Ga$_2$NiV (space group No. 123) / r²SCAN / Bader volume averaged over V sites: 10.6 Å3 / Bader volume averaged over Ni sites: 13.4 Å3 / Bader volume averaged over Ga sites: 14.0 Å3
WFeO$_4$ (space group No. 60) / r²SCAN+U / Bader volume averaged over Fe sites: 9.8 Å3 / Bader volume averaged over W sites: 8.8 Å3 / Bader volume averaged over O sites: 12.4 Å3
Ga$_2$Sr$_3$Ge$_4$ (space group No. 12) / r²SCAN / Bader volume averaged over Sr sites: 20.3 Å3 / Bader volume averaged over Ga sites: 24.8 Å3 / Bader volume averaged over Ge sites: 28.9 Å3
Cs2SnAsH (space group P21/m) / r²SCAN+rVV10 / Bader volume averaged over Cs sites: 40.7 Å3 / Bader volume averaged over Sn sites: 35.8 Å3 / Bader volume averaged over As sites: 41.6 Å3 / Bader volume averaged over H sites: 11.8 Å3